Task: estimate the PET-OMAD-S (machine-learned potential) result for monoclinic Y2SiGe2 (C2/m).
Answer: energy of mixing from Y2Ge3 and Y2Si3 in the Immm structure 10.65 meV/atom